Computed values

Q: What does DFT-r2SCAN give for gamma-Si3N4 (Fd-3m) (-0.8% biaxial strain in the (110) plane)?
A: The theoretical bandgap is 3.96 eV.
When unstrained Si3N4 (γ, spinel, Fd-3m) is measured, the band gap is 5.05 eV (direct).

Q: What does DFT-r2SCAN give for Ca2SnPbO6 (Fm-3m, No. 225) (on the lattice of Sr2SnPbO6) (remark: doubtful)?
A: The theoretical bandgap is 0.46 eV.